| Compound | Symmetry | Functional | Result |
|---|---|---|---|
| Ba2Cu4SnGe3 | P-4m2 | DFT (r2SCAN) | mean Bader charge (Ba) 1.23 e; mean Bader charge (Cu) -0.22 e; mean Bader charge (Sn) -0.05 e; mean Bader charge (Ge) -0.51 e |
| yttrium rhodium iridium silicide Y2RhIr3Si4 | P-4m2 | DFT (r2SCAN) | mean Bader charge (Y) 1.82 e; mean Bader charge (Rh) -0.93 e; mean Bader charge (Ir) -2.26 e; mean Bader charge (Si) 1.02 e |
| NiCuAl intermetallic | Pnma | DFT (r2SCAN) | mean Bader charge (Ni) -1.07 e; mean Bader charge (Cu) -0.68 e; mean Bader charge (Al) 1.75 e |
| scandium magnesium sulfide Sc2MgS | R-3m | DFT (r2SCAN) | mean Bader charge (Sc) 1.26 e; mean Bader charge (Mg) -0.79 e; mean Bader charge (S) -1.73 e |
| RbNaInI3 | P21/m | r2SCAN+rVV10 | mean Bader charge (Rb) 0.83 e; mean Bader charge (Na) 0.86 e; mean Bader charge (In) 0.53 e; mean Bader charge (I) -0.74 e |
| Pd4Pt2Ag intermetallic | R-3m | DFT (r2SCAN) | mean Bader charge (Pd) 0.02 e; mean Bader charge (Pt) -0.10 e; mean Bader charge (Ag) 0.11 e |
| Ca2Co2CP2 | C2/m | DFT (r2SCAN) | mean Bader charge (Ca) 1.41 e; mean Bader charge (Co) 0.18 e; mean Bader charge (C) -1.12 e; mean Bader charge (P) -1.03 e |
| barium palladium platinum phosphide Ba2Pd6PtP | C2/m | DFT (r2SCAN) | mean Bader charge (Ba) 1.33 e; mean Bader charge (Pd) -0.32 e; mean Bader charge (Pt) -0.77 e; mean Bader charge (P) 0.01 e |
| Ca1 Ge1 Li2 Se4 | I-42m | DFT (r2SCAN) | mean Bader charge (Li) 0.89 e; mean Bader charge (Ca) 1.56 e; mean Bader charge (Ge) 1.06 e; mean Bader charge (Se) -1.10 e |
| O13 Re2 S2 | Pbcm | r2SCAN+rVV10 | mean Bader charge (Re) 3.05 e; mean Bader charge (S) 4.06 e; mean Bader charge (O) -1.09 e |
| C10H8MnO6 | C2/c | r2SCAN+rVV10 | mean Bader charge (Mn) 1.59 e; mean Bader charge (H) 0.07 e; mean Bader charge (C) 0.53 e; mean Bader charge (O) -1.24 e |
| Ag1 K2 P1 Se4 | Fddd | r2SCAN+rVV10 | mean Bader charge (K) 0.82 e; mean Bader charge (Ag) 0.29 e; mean Bader charge (P) 0.50 e; mean Bader charge (Se) -0.61 e |